Crystal, Space group, Functional, Calculated least direct gap [eV]
Li2PdCl6, C2/m, HSE06 hybrid DFT, 2.89